Calculated properties

splitting of surface-bound BHN(C(CH3)(NCH3))(CH3) into surface-bound BN(C(CH3)(NCH3))(CH3) and one hydrogen adatom on the (111) face of nickel
functional: rev-vdW-DF2
TS B···H distance (bond cleavage): 1.62 angstrom
rigid-slab imaginary frequency at the first-order saddle point, given as a positive number: 488 cm⁻¹
net atomic Bader charges summed over the adsorbate in the transition state: -0.01 e
change in forward activation energy on including zero-point energy: -0.09 eV

splitting of surface-bound BH2N(C(CH3)(NCH3))(CH3) into surface-bound BHN(C(CH3)(NCH3))(CH3) and one hydrogen adatom on the (111) face of copper
functional: rev-vdW-DF2
TS B···H distance (bond cleavage): 1.96 angstrom
rigid-slab imaginary frequency at the first-order saddle point, given as a positive number: 699 cm⁻¹
net atomic Bader charges summed over the adsorbate in the transition state: -0.32 e
change in forward activation energy on including zero-point energy: -0.11 eV

BH3(ads) → BH2(ads) + H(ads) on Ru(0001) at a Cl precoverage of 5.9 nm⁻², 1.02 nm² cell
functional: rev-vdW-DF2
TS B···H distance (bond cleavage): 2.47 angstrom
rigid-slab imaginary frequency at the first-order saddle point, given as a positive number: 216 cm⁻¹
net atomic Bader charges summed over the adsorbate in the transition state: -0.23 e
change in forward activation energy on including zero-point energy: -0.10 eV

dissociation of adsorbed BH2 into adsorbed BH and H on Mo(110)
functional: rev-vdW-DF2
TS B···H distance (bond cleavage): 1.79 angstrom
rigid-slab imaginary frequency at the first-order saddle point, given as a positive number: 706 cm⁻¹
net atomic Bader charges summed over the adsorbate in the transition state: -0.81 e
change in forward activation energy on including zero-point energy: -0.08 eV

the reaction BHOC(CH3)(CHC(CH3)(O))* → BOC(CH3)(CHC(CH3)(O))* + H* on Rh(211)
functional: rev-vdW-DF2
TS B···H distance (bond cleavage): 1.65 angstrom
rigid-slab imaginary frequency at the first-order saddle point, given as a positive number: 179 cm⁻¹
net atomic Bader charges summed over the adsorbate in the transition state: -0.37 e
change in forward activation energy on including zero-point energy: -0.02 eV

the reaction BH* → B* + H* on Co(0001)
functional: rev-vdW-DF2
TS B···H distance (bond cleavage): 1.92 angstrom
rigid-slab imaginary frequency at the first-order saddle point, given as a positive number: 663 cm⁻¹
net atomic Bader charges summed over the adsorbate in the transition state: -0.12 e
change in forward activation energy on including zero-point energy: -0.07 eV